VPd$_{9}$Sn$_{2}$ in P4/mmm, indium-for-tin substitution (In$_{\mathrm{Sn}}$), sublattice concentration 1/4 by r2SCAN+D3(BJ)-ATM (remark: doubtful) → net μ$_{spin}$ per cell 2.408 μB
PtCu$_{2}$Al in I$\bar{4}$m2 by r2SCAN meta-GGA → atomic volume 13.0 Å3/atom
ThCr2Si2-type SrCo$_{2}$Si$_{2}$(100) surface in I4/mmm, d$_{slab}$ = 7.8 Å by MACE-MPA-0 (machine-learned potential) → specific surface energy 1.33 J/m2
Sr$_{3}$SiO$_{5}$ in P4/ncc by MACE-MPA-0 (machine-learned potential) → E$_{f}$ -3.10 eV atom⁻¹
NiAgIn$_{2}$(010) surface in Imm2, d$_{slab}$ = 10.8 Å by r2SCAN+rVV10 → work function φ 4.34 eV
La$_{2}$Rh$_{3}$Ge in P6$_{3}$/mmc, neutral rhodium-site vacancy (V$_{\mathrm{Rh}}$), 36 atoms/cell by HSE06 hybrid DFT → DOS within ~0.4 eV of E$_{F}$ 0.522 states/eV per atom
V5Ru6Zn in Cmmm by r2SCAN meta-GGA → lattice parameter a 4.213 Å, lattice parameter b 12.65 Å, c-axis length 5.976 Å, ρ$_{calc}$ 9.661 g/cm³, ⟨d$_{NN}$⟩ 2.544 Å, minimum distance between any two atoms 2.534 Å
ordered CdS$_{0.6}$Se$_{0.4}$ in C2, neutral selenium-on-sulfur antisite (Se$_{\mathrm{S}}$) (site 1 of 2), 30-atom cell, chemical potentials of the pure elements by HSE06 hybrid DFT (remark: doubtful: it includes the strain energy of another functional's geometry) → formation energy 0.07 eV
Hf2PdNi3Al2 in P3m1, (11-20) surface, 8.2 Å film by DFT (PBEsol) → DOS within ~0.2 eV of E$_{F}$ 0.671 states/eV per atom
PtPbAsO$_{6}$ in P312, neutral copper interstitial (Cu$_{\mathrm{i}}$), 27-atom cell, chemical potentials of the pure elements by WC (remark: doubtful: it includes the strain energy of another functional's geometry) → formation energy 0.30 eV
Rb$_{2}$OsF$_{6}$ in P$\bar{3}$m1, neutral copper interstitial (Cu$_{\mathrm{i}}$), 27 atoms/cell by r2SCAN meta-GGA → net μ$_{spin}$ per cell 5 μB, maximum spin magnetic moment on a single atom 1.170 μB
Sr$_{3}$PbTe$_{4}$ in P4/mmm, neutral native strontium interstitial (Sr$_{\mathrm{i}}$), 32 atoms/cell by GW (G0W0 from PBEsol) → calculated max. energy gap near E$_{F}$ 1.113 eV, calculated energy gap between occupied and unoccupied states 1.113 eV
Ta4Pt4Al3In in P-43m by PET-OMat-S (machine-learned potential) → atomic volume 19.1 Å3/atom
chalcopyrite Ga$_{0.5}$Al$_{0.5}$As(110) surface, d$_{slab}$ = 14.0 Å by HISS+SOC → calculated VBM–CBM gap 1.66 eV
CuHg$_{2}$GaTe$_{2}$S$_{2}$ in C2 by r2SCAN meta-GGA → ρ$_{calc}$ 6.710 g/cm³, ⟨d$_{NN}$⟩ 2.457 Å, lattice parameter a 13.47 Å, lattice parameter b 5.929 Å, c-axis length 5.857 Å, angle β between the conventional lattice vectors a and c 115.4 degrees
AgInSe$_{2}$ in P2$_{1}$ by DFT (PBEsol) → E$_{f}$ -0.33 eV atom⁻¹ [expt.: AgInSe2 (I-42d): formation enthalpy = -241.8 kJ/mol]
Ca$_{2}$CuFeO$_{3}$Se(100) surface in P4/nmm, d$_{slab}$ = 5.7 Å by HSE06 hybrid DFT (remark: doubtful: it includes the strain energy of another functional's geometry) → specific surface energy 0.86 J/m2
RbUO$_{3}$ in Pm$\bar{3}$m by mTASK → net spin moment 0.20 μB per atom
ZrIrCoZn(110) surface in F$\bar{4}$3m, d$_{slab}$ = 6.5 Å by MACE-MPA-0 (machine-learned potential) → specific surface energy 1.73 J/m2
ordered Cs$_{0.4}$Li$_{0.6}$At in C2/m by PET-MAD-S 1.6 (machine-learned potential) (remark: doubtful: it relaxed to a cell whose proportions differ from the given one's by over 8%) → isotropic shear modulus μ (Hill approximation) 4.07 GPa, VRH Young's modulus 10.55 GPa, Poisson's ratio (Voigt–Reuss–Hill average) 0.296, v$_{L}$ (polycrystal) 1.677 km/s, shear sound speed (polycrystalline) 0.903 km/s, Debye temperature from elastic constants 84.73 K
Cd$_{3}$S$_{2}$Te in P6$_{3}$mc, neutral cadmium-on-tellurium antisite (Cd$_{\mathrm{Te}}$), 48-atom cell, chemical potentials of the pure elements by DFT-LDA (remark: doubtful: it includes the strain energy of another functional's geometry) → formation energy 2.58 eV
Co$_{4}$B$_{3}$ in C2/c, neutral cobalt-site vacancy (V$_{\mathrm{Co}}$) (site 1 of 2), supercell of 42 atoms, under boron-rich conditions by SevenNet-l3i5 (machine-learned potential) → formation energy 0.96 eV
WMoIrAg(100) surface in Pmma, d$_{slab}$ = 8.9 Å by r2SCAN+SOC → work function φ 4.91 eV
Ca$_{5}$Pd$_{2}$(001) surface in C2/c, d$_{slab}$ = 11.3 Å by r2SCAN meta-GGA → ⟨d$_{NN}$⟩ 2.894 Å, slab thickness between the outermost nuclei 10.08 Å, minimum distance between any two atoms 2.736 Å
Pb6SnS3Se4 in P1, neutral Se-on-S antisite (next to 4 Pb and 2 Sn), 28-atom cell by PBEsol0+SOC (remark: doubtful: the k-mesh, or the interpolation on it, may be too coarse) → calculated max. energy gap near E$_{F}$ 0.266 eV, calculated energy gap between occupied and unoccupied states 0.266 eV
Sr$_{2}$ZnO$_{2}$I$_{2}$ in I4/mmm, 2D form, 3L by HSE06+D3 → calculated lowest direct band-gap energy E$_{dir}$ 4.100 eV
LiTiCo$_{4}$Si$_{2}$ in P4/mmm by DFT (PBEsol) → DOS within ~0.4 eV of E$_{F}$ 0.627 states/eV per atom, spin polarization ratio near the Fermi energy 17.75 %, maximum spin magnetic moment on a single atom 0.236 μB, enthalpy of mixing ΔH$_{mix}$ from the Fm$\bar{3}$m end members TiCo$_{2}$Si and LiCo$_{2}$Si -19.33 meV per atom
Ir$_{5}$Rh$_{4}$Co in P4/mmm, silver-for-iridium substitution (Ag$_{\mathrm{Ir}}$) (site 2 of 3), dopant: Ag, 20% by v2-sregTM → DOS within ~0.4 eV of E$_{F}$ 1.149 states/eV per atom, spin polarization ratio near the Fermi energy -6.85 %, net μ$_{spin}$ per cell 2.25 μB, maximum spin magnetic moment on a single atom 1.873 μB
HfV$_{3}$C$_{4}$(11$\bar{2}$0) surface in R$\bar{3}$m, d$_{slab}$ = 7.5 Å by r2SCAN meta-GGA → work function φ 3.81 eV
RbTiSe$_{2}$, (001)-oriented film, ca. 8 Å thick, in the ordered crystal's own setting, outermost Se sites occupied by S by DFT (PBEsol) → ⟨d$_{NN}$⟩ 2.573 Å, thickness between the outermost atoms 6.413 Å, substituent–host nearest-neighbor distance in the film 2.159 Å
Ru2B3 in P63/mmc, Bi substituting for Ru, 1 in 16 by r2SCAN meta-GGA → lattice parameter a 2.938 Å, c-axis length 12.96 Å, average distance from the dopant site to its 7 nearest neighbors 2.438 Å, relative change in volume per atom 3.560 %
InGa$_{2}$As$_{3}$ in P$\bar{4}$m2, neutral indium-on-gallium antisite (In$_{\mathrm{Ga}}$) (site 2 of 3), 24-atom cell, chemical potentials of the pure elements by r2SCAN meta-GGA → formation energy 0.21 eV